Simulation summary

Task: estimate the MACE-MPA-0 (machine-learned potential) result for B2 CoFe (Pm-3m) (at 6 GPa) (remark: without LO-TO splitting).
Answer: highest-frequency Γ mode without LO–TO splitting 231 1/cm

Q: What does DFT-PBE give for Na2Hf3Cl8 (R-3m)?
A: The density of states N(E) averaged over approximately E$_{F}$ ± 0.4 eV is 0.354 states/eV per atom.

Task: estimate the DFT-r2SCAN result for monoclinic NbSiCSn (Cm) (under 0.5 GPa).
Answer: average volume per atom 16.3 Å³ per atom

Task: estimate the DFT-PBE result for tetragonal Sr$_{2}$IrO$_{4}$ (I4/mmm).
Answer: a-axis length 3.955 angstrom, c-axis length 12.76 angstrom, density ρ 7.181 g/cc, avg. NN distance r$_{NN}$ 2.137 angstrom, min. Ir–1NN distance 1.978 angstrom and largest Ir–ligand distance in the first coordination shell 2.079 angstrom
As measured, it has a = 3.89, c = 12.92 Å (K2MgF4 type).

Task: estimate the DFT-PBEsol result for tetragonal Al$_{5}$P$_{4}$As (I-4) (biaxially strained by -2% in the (001) plane).
Answer: lattice strain perpendicular to the (001) planes 2.013 %

Task: estimate the DFT-PBE result for orthorhombic K$_{2}$NaAlAs$_{2}$ (Ibam).
Answer: formation energy from the elements -0.58 eV/atom

Q: What does PBE+U give for tetragonal MnBi$_{2}$O$_{6}$ (P4$_{2}$/mnm)?
A: The a-axis length is 4.986 angstrom and the c-axis length is 9.918 angstrom.

Q: What does DFT-PBEsol give for rhombohedral GaBP$_{2}$ (R3m) (remark: doubtful: the gap is so narrow that the bands may be inverted)?
A: The electron effective mass m* is 0.31 m0.

Task: estimate the DFT-PBEsol result for tetragonal Hg$_{5}$Se$_{4}$Te (I-4m2).
Answer: lowest ω$_{opt}$(Γ) (< 0 if imaginary) 14.05 1/cm

Q: What does DFT-PBE give for tetragonal Pb$_{2}$NbTiO$_{6}$ (P4/mmm)?
A: The a-axis length is 4.030 angstrom, the c-axis length is 8.059 angstrom, the density ρ is 8.263 g/cc and the avg. NN distance r$_{NN}$ is 2.156 angstrom.

Q: What does DFT-PBEsol give for trigonal KTlBr$_{2}$ (P-3m1)?
A: The elastic constant C$_{33}$ is 31.06 GPa, the elastic constant C$_{44}$ is 11.94 GPa, the Poisson's ratio (Hill) is 0.327, the longitudinal sound speed in the polycrystalline material is 2.393 km/s, the isotropic aggregate V$_{S}$ is 1.214 km/s and the elastic Debye temperature θ$_{D}$ is 123.4 K.

Task: estimate the DFT-PBEsol result for tetragonal NaAlTe$_{2}$ (I4/mcm) (uniaxial strain ε = +3% along [100]).
Answer: electron effective mass m* 0.28 m0

Task: estimate the PBE+D3(BJ) result for trigonal Al$_{3}$PAs$_{2}$ (P3m1).
Answer: calculated bandgap energy 1.36 eV

Q: What does DFT-PBEsol give for tetragonal HfZrO$_{4}$ (I4$_{1}$/a)?
A: The calculated E$_{g}$^dir is 4.351 eV.

Q: What does DFT-PBEsol give for tetragonal B$_{3}$P$_{2}$As (I-4m2)?
A: The electron effective mass m* is 0.32 m0.

Task: estimate the DFT (LDA) result for trigonal Fe$_{3}$CoPtNi (P3m1).
Answer: largest atomic spin magnetic moment 2.511 μ_B